## LiBaGaBi2 (I-4m2)
DFT-r2SCAN results
formation energy: -0.67 eV/atom

## Sr4ZnCuO6 (C2/m, #12)
SevenNet-l3i5 (machine-learned potential) results
bulk modulus: 89 GPa